Calculated properties

Crystal, Space group, Method, Result
SrV(PO4)2, C2/m, r2SCAN+U, nearest neighbours (P–O) 1.51 Å; nearest neighbours (V–O) 1.83 Å; nearest neighbours (Sr–O) 2.59 Å
orthorhombic nickel germanide, -, r2SCAN meta-GGA, nearest neighbours (Ni–Ge) 2.32 Å
Ba5P2OS, Cmc2_1, r2SCAN+rVV10, nearest neighbours (Ba–O) 2.47 Å; nearest neighbours (Ba–S) 3.03 Å; nearest neighbours (Ba–P) 3.28 Å
BaLa2Se4, I-42d, r2SCAN+rVV10, nearest neighbours (La–Se) 3.02 Å; nearest neighbours (Ba–Se) 3.20 Å
SrZrGe2O7, C2, r2SCAN meta-GGA, nearest neighbours (Ge–O) 1.73 Å; nearest neighbours (Zr–O) 2.06 Å; nearest neighbours (Sr–O) 2.41 Å
ZnInGaTe4, I-4, r2SCAN+rVV10, nearest neighbours (Ga–Te) 2.64 Å; nearest neighbours (Zn–Te) 2.66 Å; nearest neighbours (In–Te) 2.80 Å
GeS, P21/m, r2SCAN+rVV10, nearest neighbours (Ge–S) 2.41 Å
MnTeO3 (manganese tellurite), Pnma, r2SCAN+U, nearest neighbours (Te–O) 1.90 Å; nearest neighbours (Mn–O) 2.18 Å
TaV(PO4)3, R3c, r2SCAN+U, nearest neighbours (P–O) 1.51 Å; nearest neighbours (V–O) 1.90 Å; nearest neighbours (Ta–O) 1.94 Å
RuO4, C2/c, r2SCAN+rVV10, nearest neighbours (Ru–O) 1.68 Å
ScTiO3, R-3, r2SCAN+U, nearest neighbours (Ti–O) 2.03 Å; nearest neighbours (Sc–O) 2.06 Å
epsilon-vanadyl phosphate, Cc, r2SCAN meta-GGA, nearest neighbours (P–O) 1.52 Å; nearest neighbours (V–O) 1.57 Å